Crystal	Symmetry	Method	low-frequency dielectric constant
BeTe4Zn3	P-43m, cubic	BLYP+D3(BJ)-ATM	10.6